Simulation summary

Crystal; Symmetry; Case; Method; Remark; Result
Ag2ZnGeSe2Te2; #5; -; optB86b-vdW; doubtful: the gap is so narrow that the bands may be crossed or inverted; theoretical Eg 0.03 eV
Ti7Ni6; R-3m; +1.5% biaxial strain in the (0001) plane; BEEF-vdW; -; density of states within about 0.4 eV of the Fermi energy 1.285 states/eV per atom